Within r2SCAN, AuPd4Mg5 (space group No. 123) is found to have a Pd 4d PDOS at E_F (states/eV/Pd atom) of 0.21 and an Au 5d PDOS at E_F (states/eV/Au atom) of 0.051.
Within r2SCAN, In5IrSc6 (space group No. 71) is found to have a Sc 3d PDOS at E_F (states/eV/Sc atom) of 0.92, an Ir 5d PDOS at E_F (states/eV/Ir atom) of 0.25, an In 5s PDOS at E_F (states/eV/In atom) of 0.021 and an In 5p PDOS at E_F (states/eV/In atom) of 0.26.
Within r2SCAN, Sc2HfP (space group Cmcm) is found to have a Sc 3d PDOS at E_F (states/eV/Sc atom) of 0.72, a Hf 5d PDOS at E_F (states/eV/Hf atom) of 0.79 and a P 3p PDOS at E_F (states/eV/P atom) of 0.080.
Within r2SCAN, MgFeAl9 (space group P63/mmc) is found to have a Fe 3d PDOS at E_F (states/eV/Fe atom) of 0.78 and an Al 3p PDOS at E_F (states/eV/Al atom) of 0.30.
Sc2AsSe (space group P4/mmm) was studied in r2SCAN, where its Sc 3d PDOS at E_F (states/eV/Sc atom) equals 0.65, its As 4s PDOS at E_F (states/eV/As atom) equals 0.003, its As 4p PDOS at E_F (states/eV/As atom) equals 0.075 and its Se 4p PDOS at E_F (states/eV/Se atom) equals 0.053.
Sn2Pd2Mg5 (space group No. 64) was studied in r2SCAN, where its Pd 4d PDOS at E_F (states/eV/Pd atom) equals 0.18, its Sn 5s PDOS at E_F (states/eV/Sn atom) equals 0.072 and its Sn 5p PDOS at E_F (states/eV/Sn atom) equals 0.51.
Within r2SCAN, ScRu2 (space group P63/mmc) is found to have a Sc 3d PDOS at E_F (states/eV/Sc atom) of 0.43 and a Ru 4d PDOS at E_F (states/eV/Ru atom) of 1.18.
Within r2SCAN, YCo3Si7 (space group R-3c) is found to have an Y 4d PDOS at E_F (states/eV/Y atom) of 0.092, a Co 3d PDOS at E_F (states/eV/Co atom) of 0.26 and a Si 3p PDOS at E_F (states/eV/Si atom) of 0.088.
Within r2SCAN, CoErSi (space group No. 62) is found to have an Er 5d PDOS at E_F (states/eV/Er atom) of 0.57, a Co 3d PDOS at E_F (states/eV/Co atom) of 0.81 and a Si 3p PDOS at E_F (states/eV/Si atom) of 0.40.
CuY3Se2 (space group No. 12) was studied in r2SCAN, where its Y 4d PDOS at E_F (states/eV/Y atom) equals 0.94, its Cu 3d PDOS at E_F (states/eV/Cu atom) equals 0.073 and its Se 4p PDOS at E_F (states/eV/Se atom) equals 0.072.
Sr2Cu6GaAl (space group R-3m) was studied in r2SCAN, where its Sr 4d PDOS at E_F (states/eV/Sr atom) equals 0.55, its Cu 3d PDOS at E_F (states/eV/Cu atom) equals 0.11, its Ga 4s PDOS at E_F (states/eV/Ga atom) equals 0.035, its Ga 4p PDOS at E_F (states/eV/Ga atom) equals 0.68 and its Al 3p PDOS at E_F (states/eV/Al atom) equals 0.80.
Within r2SCAN, Cr2YbSi2 (space group No. 139) is found to have an Yb 5d PDOS at E_F (states/eV/Yb atom) of 0.29, an Yb 4f PDOS at E_F (states/eV/Yb atom) of 3.21, a Cr 3d PDOS at E_F (states/eV/Cr atom) of 0.45 and a Si 3p PDOS at E_F (states/eV/Si atom) of 0.18.
IrRhZrHf (space group No. 216) was studied in r2SCAN, where its Hf 5d PDOS at E_F (states/eV/Hf atom) equals 0.67, its Zr 4d PDOS at E_F (states/eV/Zr atom) equals 0.83, its Rh 4d PDOS at E_F (states/eV/Rh atom) equals 0.79 and its Ir 5d PDOS at E_F (states/eV/Ir atom) equals 0.59.
Pd3TiSr2Sb4 (space group No. 115) was studied in r2SCAN, where its Sr 4d PDOS at E_F (states/eV/Sr atom) equals 0.16, its Ti 3d PDOS at E_F (states/eV/Ti atom) equals 1.32, its Pd 4d PDOS at E_F (states/eV/Pd atom) equals 0.12, its Sb 5s PDOS at E_F (states/eV/Sb atom) equals 0.023 and its Sb 5p PDOS at E_F (states/eV/Sb atom) equals 0.15.
ZnNiMg14 (space group No. 187) was studied in r2SCAN, where its Ni 3d PDOS at E_F (states/eV/Ni atom) equals 0.49 and its Zn 3d PDOS at E_F (states/eV/Zn atom) equals 0.003.
Bi2HfF11 (space group Ibam) was studied in r2SCAN, where its Bi 6s PDOS at E_F (states/eV/Bi atom) equals 0.50, its Bi 6p PDOS at E_F (states/eV/Bi atom) equals 0.018, its Hf 5d PDOS at E_F (states/eV/Hf atom) equals 0.084 and its F 2p PDOS at E_F (states/eV/F atom) equals 0.17.